Task: estimate the DFT (r2SCAN) result for ScPt₅As in P4/mmm, No. 123.
Answer: bulk elastic modulus 207 GPa

Q: What does DFT (PBEsol) give for BaSrSc₄O₈ in P-31m, No. 162?
A: The bulk elastic modulus is 86 GPa.